Calculated properties

Task: estimate the ωB97X-D3(BJ) result for the gas-phase TS for protolytic formation of Ru(OH)2Cl2 from Ru(OH)Cl3 and H2O with release of HCl (along the singlet reaction coordinate).
Answer: distance between the Ru and Cl atoms of the bond being broken 2.46 angstrom, MBO of the breaking Ru–Cl bond 0.61, distance between the H and O atoms of the bond being broken 1.21 angstrom, MBO of the breaking H–O bond 0.41, distance between the Ru and O atoms of the bond being made 1.89 angstrom and Ru–O Mayer bond order (forming bond) 0.73